DFT results

the gas-phase dissociative electron attachment e⁻ + SnH2(NMe2) → SnH(NMe2)⁻ + H | B2GP-PLYP-D3(BJ)//ωB97X-D3(BJ) (remark: not checked against measurements) | Eth (thermochemical, 0 K): 0.82 eV